{"formula": "BaPbCdO2Br2", "sg": "Cm", "xc": "r²SCAN", "remark": "without LO-TO splitting", "highest-frequency Γ mode without LO–TO splitting [1/cm]": 504}
{"formula": "niobium gold aluminum carbide (Nb4AuAlC2)", "sg": "P-6m2", "xc": "PET-MAD-S 1.6 (machine-learned potential)", "remark": "without LO-TO splitting", "highest-frequency Γ mode without LO–TO splitting [1/cm]": 624}